First-principles data

[r2SCAN+rVV10] unsupported (001) nanosheet comprising 4 cationic layers of orthorhombic Pca21-Hf0.5Zr0.5O2, [001] polar axis, layer-by-layer Hf/Zr ordering, H2O adsorption on both faces (2 per face per 26 Å²), faces assigned by as-cut polarity (remark: not checked against measurements; the film left that phase as it relaxed, and what it became depends on the search; sensitive to the arrangement of H): vacuum level of the positively polarized surface relative to the negatively polarized surface = 0.01 eV